We ran PBEsol on HSE06 geometries on Mn on the Ga site paired with a vacancy on the Ga sublattice (MnGa–VGa) in gallium nitride (charge +1, spin 2, about C1 symmetry, nucleus: Ga with 4 N at 1.92 to 1.95 Å, 5.57 Å from the atom with the most spin) (remark: a state with opposed spins is lower; the ground state is unsure; the isotropic part lacks core polarization) and found that its ⁶⁹Ga isotropic hyperfine coupling is -20.2 MHz and its ⁶⁹Ga anisotropic hyperfine parameter b (A∥ = a + 2b) is -0.32 MHz.

We ran DFT-r2SCAN on B3 (zinc blende) AlN containing 6.25 at.% substitutional Ca (cation-site basis) and 2.08% compensating V_N (N-site basis) (zero stress, one Al45Ca3N47 special quasirandom structure (SQS)) (remark: not checked against measurements) and found that its relative energy with respect to the wurtzite phase is 58.8 meV per formula unit.

We ran DFT-r2SCAN on a Ga atom (with a share of the trapped electrons; neighbours O at 1.90, 1.96 and 1.97 Å; nearest metal Zn at 2.38 Å; 2.71 Å from the defect) at an O vacancy holding one H (charge -1; as H on metal; the missing O was bonded to 1 Ga and 2 Zn; nearest metals Zn at 1.3 Å, Zn at 2.0 Å, Ga at 2.7 Å, Ga at 3.2 Å and Ga at 3.4 Å) in amorphous gallium zinc oxide with an atomic Ga:Zn ratio of 1:2 (remark: a learned potential made the glass; metals trap two of the electrons, and in HSE06 such forms are almost never as stable as charge +1) and found that its number of s electrons gained within the atom's sphere on introducing the defect is 0.13.

We ran PBEsol (partly with r²SCAN force constants) + T-matrix and Boltzmann transport on an interstitial B atom (B_i) in germanium (q = -1, without phonon-carrier scattering) (remark: the same calculation in r2SCAN missed its lab check on dopants that give free carriers; rough, as its electronic state depends on the k-points; the host's gap nearly or wholly closes in this functional; sensitive to a small gap between the defect's levels) and found that its lattice thermal conductivity κL (300 K, 1e17 defects/cm³) is 49.8 W m⁻¹ K⁻¹, its κL at 300 K with 1 × 10¹⁸ defects/cm³ is 48.9 W m⁻¹ K⁻¹, its 300 K lattice thermal conductivity at a defect density of 1E19 cm-3 is 42.6 W m⁻¹ K⁻¹, its 300 K lattice thermal conductivity at a defect density of 1E20 cm-3 is 25.4 W m⁻¹ K⁻¹ and its phononic thermal conductivity at 300 K with 1 × 10²¹ defects per cubic centimetre is 9.60 W m⁻¹ K⁻¹.

We ran LAK on r²SCAN geometries on an In atom (neighbours O at 2.09, 2.11, 2.15, 2.17 and 2.34 Å; nearest metal Ga at 3.04 Å; 4.83 Å from the defect) at an O vacancy with two H 2.4 and 2.7 Å away (charge +1; as H2; the missing O was bonded to 1 In, 1 Ga and 1 Zn; the metals nearest to the vacant site are Ga at 2.0 Å, Zn at 2.0 Å, In at 2.9 Å, Ga at 3.1 Å and Ga at 3.2 Å) in amorphous In-Ga-Zn-O (In:Ga:Zn = 1:2:1) (remark: not checked against measurements; a learned potential made the glass; the isotropic part lacks core polarization; this form is never the stable one in HSE06) and found that its Fermi contact term for ¹¹⁵In is 93.0 MHz, its smallest-magnitude principal value of the ¹¹⁵In hyperfine tensor is 92.0 MHz, its ¹¹⁵In A-tensor principal value (middle by absolute value) is 92.0 MHz and its principal value of A(¹¹⁵In) with the largest magnitude is 94.0 MHz.

When an O atom (in HOZn; bonded to H and Zn; accepting an H bond from O) of the adsorbed product of the step O-ZnEt* + H2O → O-Zn(OH)* + C2H6 (earlier: ZnEt2 binds at O-H and loses Et as C2H6) on hydroxylated bixbyite In2O3(111) substrate with 3.4 × 10¹⁴ bridging OH groups/cm² (adsorbed at a surface density of 0.56 × 10¹⁴ per cm²) is calculated with PBEsol ΔSCF on r²SCAN+rVV10 geometries (remark: its lab check passed, but had no case like this; the product may have lower forms), the O 1s binding energy (referenced to the vacuum level of the adsorbate-free surface, calibrated to one measured line) is 536.26 eV and the EB(O 1s) − EB(substrate O 1s) is 2.20 eV.

When Pd substituting for W in amorphous WSi2 (averaged over the different sites) is calculated with DFT-r2SCAN (remark: not checked against measurements; a learned potential made the glass), the energy of substitution with Pd and W chemical potentials taken from the bulk elements is 0.01 eV.

When Au_i diffusion in anatase titanium dioxide (I41/amd) (path: the lowest for long-range travel, charge +3) is calculated with DFT-r2SCAN (remark: not checked against measurements), the barrier height for migration is 1.78 eV, the pressure derivative of the migration barrier, dE_m/dP is 3.3 Å3, the ∂Em/∂ε_biax in the (001) plane, tensile strain positive is 25 meV/%, the lowest (signed) strain coefficient of the migration energy among orientations, under uniaxial tension along [100] is -78 meV/% and the maximum strain derivative of the migration barrier over orientations, uniaxial stress along [100] (tensile strain positive) is 99 meV/%.

We ran DFT-HSE06 on a near-interface V_O–F complex for HfO2/SiO2 on Si(001) (a-SiO2, 0.1 Å from interface 1 = upper Si(001) surface in contact with SiO2) (remark: one site in one model; not checked against measurements) and found that its passivation reaction energy referenced to molecular F2 (EF at Si mid-gap, negative = exothermic) is -3.30 eV and its reaction energy ΔE of defect + HF → passivated defect + 1/2 H2 (Fermi level at Si midgap, negative when exothermic) is -0.39 eV.

We ran RPBE on r²SCAN geometries on Os migration by the vacancy mechanism in TiAlN2 (I41/amd) (an ordered alloy, on N's site, paired with a vacancy of N) (remark: the same calculation in r2SCAN missed its lab check; diffusion in real samples may be far faster) and found that its Q with thermal equilibrium vacancies (relative to N2) is 5.12 eV.

We ran DFT-r2SCAN on an In atom (bonded to 5 O; to 6 O without the defect; 3.08 Å from the defect) at interstitial H (charge -1; as H on metal; nearest metals Zn at 1.6 Å, Ga at 1.8 Å, In at 2.8 Å, In at 3.1 Å and In at 3.3 Å) in amorphous In-Ga-Zn-O (In:Ga:Zn = 2:1:2) (remark: such values missed their lab check, which had only other elements; a learned potential made the glass; usually not the lowest form at this charge) and found that its nuclear quadrupole interaction constant C_Q(¹¹⁵In) is 225 MHz and its quadrupolar asymmetry parameter ηQ is 0.82.

We ran r²SCAN+rVV10//rev-vdW-DF2 on Zr(cyclo[C(CH2)CHCHCHCH])(MeCp) adsorbed on Al-terminated D023-ZrAl3(110) (remark: the same calculation in rev-vdW-DF2 missed its lab check) and found that its formation energy (reference species: Zr(s), CH4(g), H2(g)) is 11.76 eV.

When an O vacancy in amorphous In-Ga-Zn oxide (In:Ga:Zn = 3:2:1) (174-atom sample no. 1) is calculated with DD-PBE0 + transition-state theory with r²SCAN prefactors (remark: a learned potential made the glass; not checked against measurements), the lg(D0 / cm² s⁻¹), charge state +2, Arrhenius fit over 100–400 °C is 0.1.

When aqueous [Co(C6H6NO6)(H2O)2]⁻ (octahedral, quartet, ligand bound by 1 amine N and 3 carboxyl O; ligand, in any protonation state: nitrilotriacetate) is calculated with ωB97M-V/SMD//B3LYP-D4 with 12 explicit outer waters, the net IAO charge on the outer-sphere waters is -0.30 e.

We ran HISS on V_O–N complex near the a-Al2O3/a-InGaZnO4 interface (in the amorphous InGaZnO4, 0.7 Å away from interface 2) (remark: one site in one model; a lower structure may be missing; the passivant doesn't stay bonded at the defect; includes a wider rearrangement of the stack; an unsure charge correction; its depth differs with its charge; not checked against measurements) and found that its passivation reaction energy referenced to N2 molecules, with the Fermi level at mid-gap of amorphous InGaZnO4 (negative = exothermic) is 1.24 eV and its reaction energy for passivating the defect with NH3 and liberating 3/2 H2, Fermi level at the middle of the amorphous InGaZnO4 band gap (exothermic negative) is 2.47 eV.

When SiH2I on nickel-terminated δ-Ni2Si(100) (axes b < a < c) with a pre-existing iodine coverage of 5.7 atoms per nm² (A = 1.05 nm²) is calculated with rev-vdW-DF2 (remark: this method missed its lab check on clean surfaces; an adsorbed state may be short-lived; a pose with a barely broken bond is lower), the ΔE_ads relative to the clean surface (positive = weaker adsorption) is 1.44 eV.